Calculated properties

[unimolecular rate theory on ωB97M(2)//PBE0-D3(BJ)] gaseous CH2CCHC(CH2)OH, p = 10 Pa, p(N₂) = 100 Pa (remark: the same calculation in ωB97M-V missed its lab check on main-group rates; faster routes may be missing): log₁₀ of the overall single-step unimolecular decomposition rate (s⁻¹) at 100 °C = -28.6, log₁₀ of the overall single-step unimolecular decomposition rate (s⁻¹) at 200 °C = -19.7, log₁₀ of the overall single-step unimolecular decomposition rate (s⁻¹) at 300 °C = -13.9, log₁₀ of the overall single-step unimolecular decomposition rate (s⁻¹) at 400 °C = -9.6, temperature at which the total single-step unimolecular decomposition rate constant reaches 0.01 s⁻¹ = 670 °C
[unimolecular rate theory on CCSD(T)//PBE0-D3(BJ)] gaseous Zn(N(CH3)2)(C2H5), p = 10 Pa, p(N₂) = 100 Pa (remark: the same calculation in ωB97M-V missed its lab check on main-group rates): log₁₀ of the overall single-step unimolecular decomposition rate (s⁻¹) at 100 °C = -11.5, log₁₀ of the overall single-step unimolecular decomposition rate (s⁻¹) at 200 °C = -6.4, log₁₀ of the overall single-step unimolecular decomposition rate (s⁻¹) at 300 °C = -3.0, log₁₀ of the overall single-step unimolecular decomposition rate (s⁻¹) at 400 °C = -0.7, temperature at which the total single-step unimolecular decomposition rate constant reaches 0.01 s⁻¹ = 340 °C